Crystal; Space group; Case; Theory; Remark; Unpaired electron count at charge +1; Unpaired electron count at charge 0
tetragonal ordered Mg0.5Zn0.5S; P-4m2; Mn at the Mg position (Mn_Mg); r²SCAN with HSE06 band edges; Its formation energy is below zero at every Fermi level, so either the crystal takes up this defect in bulk, or a competing phase that would limit it isn't listed; 4; 5